Task: estimate the r²SCAN result for an As substitutional on P (As_P) in Ca3BPO3 (space group P63/mmc) (substitution level 1/6).
Answer: a-axis lattice constant 5.055 Å, cell length c 11.91 Å, average distance from the impurity site to the 8 nearest atoms 3.140 Å and relative change in mean atomic volume 0.492 %

Task: estimate the r²SCAN result for Bi substituting for Sr (12-fold site) in Ruddlesden–Popper Sr3Ti2O7 (space group I4/mmm) (1 in 6).
Answer: a-axis lattice constant 3.935 Å, cell length c 20.44 Å, average distance from the impurity site to the 12 nearest atoms 2.793 Å and relative change in mean atomic volume 1.648 %

Task: estimate the PBEsol result for In3Ga4Sb7 (space group P1).
Answer: a-axis lattice constant 4.443 Å, cell parameter along the b axis 7.691 Å and cell length c 13.35 Å

Task: estimate the HSE06+D3 result for CaMgP2Se6 (space group R3).
Answer: a-axis lattice constant 6.577 Å, cell length c 20.86 Å, crystal density 3.826 g/cm3, mean distance to the closest neighbouring atom 2.320 Å and average layer spacing d_avg 6.953 Å

Task: estimate the r²SCAN result for RhIr3Nb4 (space group Pmmm).
Answer: a-axis lattice constant 3.863 Å, cell parameter along the b axis 4.045 Å and cell length c 8.080 Å

Q: What does HSE06 give for Br substituting for I in SrCaPI (space group R3m) (25% Br)?
A: The a-axis lattice constant is 4.403 Å, the cell length c is 22.71 Å, the average distance from the impurity site to the 6 nearest atoms is 3.428 Å and the relative change in mean atomic volume is -1.738 %.

Q: What does r²SCAN give for a Cs substitutional on Ba (Cs_Ba) (12-fold site) in Nb2SrBa3O9 (space group P-3m1) (substitution level 1/9)?
A: The a-axis lattice constant is 6.042 Å, the cell length c is 7.432 Å, the average distance from the impurity site to the 12 nearest atoms is 3.124 Å and the relative change in mean atomic volume is -0.022 %.

Q: What does HSE06 give for Rb2GeAs2 (space group Ibam)?
A: The a-axis lattice constant is 7.364 Å, the cell parameter along the b axis is 13.96 Å and the cell length c is 6.626 Å.